formula; system; functional; remark; equilibrium surface density of the adlayer, 200 °C, 10 Pa NH3 [per nm²]; equilibrium surface density of the adlayer, 300 °C, 10 Pa NH3 [per nm²]; equilibrium surface density of the adlayer, 400 °C, 10 Pa NH3 [per nm²]
an adlayer of NH3 on Al/Cu-terminated θ-CuAl2(101); 1.41 nm² cell; harmonic free energies on rev-vdW-DF2; "not checked against measurements; rough, and ignores reactions"; 0.0; 0.0; 0.0